Task: estimate the HSE06 result for InTa7 in Cmmm, orthorhombic.
Answer: ΔHf -0.03 eV atom⁻¹

Task: estimate the HSE06+D3(BJ) result for a 2D sheet of ReMoS4 in C2/m, monoclinic (2-layer stack).
Answer: DOS within ~0.2 eV of EF 0.146 states/eV per atom